As$_{2}$TeSe$_{2}$ (R3m) was studied in r2SCAN+rVV10, where its bulk modulus equals 40 GPa. Within r2SCAN+U, RbMnF$_{4}$·H$_{2}$O (C2/c) is found to have a bulk modulus of 26 GPa. K$_{2}$CuBr$_{4}$ (P4/mmm) was studied in r2SCAN+rVV10, where its bulk modulus equals 14 GPa. Within r2SCAN, MnRuRhZn (F$\bar{4}$3m) is found to have a bulk modulus of 199 GPa. Within r2SCAN, V$_{2}$RuRh$_{3}$ (P2/m) is found to have a bulk modulus of 261 GPa. Ti3Ir2Ga3 (P-62m) was studied in r2SCAN, where its bulk modulus equals 163 GPa. Within r2SCAN+U, MgFeCr$_{4}$O$_{8}$ (Cm) is found to have a bulk modulus of 190 GPa. CuInTeS (I2$_{1}$2$_{1}$2$_{1}$) was studied in r2SCAN+rVV10, where its bulk modulus equals 62 GPa. Sr6Ni2RuO12 (C2/m) was studied in r2SCAN+U, where its bulk modulus equals 121 GPa. Within r2SCAN+rVV10, HgInGaTe$_{4}$ (I$\bar{4}$) is found to have a bulk modulus of 32 GPa. Sr$_{3}$Ga$_{3}$N$_{5}$ (P$\bar{1}$) was studied in r2SCAN, where its bulk modulus equals 103 GPa. Within r2SCAN, SrCu$_{2}$O$_{2}$ (I4$_{1}$/amd) is found to have a bulk modulus of 83 GPa. HfZr$_{2}$NiAu$_{2}$Al$_{3}$ (Amm2) was studied in r2SCAN, where its bulk modulus equals 149 GPa. Mg$_{2}$In$_{3}$Ga$_{2}$ (P$\bar{1}$) was studied in r2SCAN, where its bulk modulus equals 49 GPa. Within r2SCAN+rVV10, Ba$_{2}$HfS$_{4}$ (I4/mmm) is found to have a bulk modulus of 64 GPa. Within r2SCAN, ScZrRu (Cmcm) is found to have a bulk modulus of 113 GPa.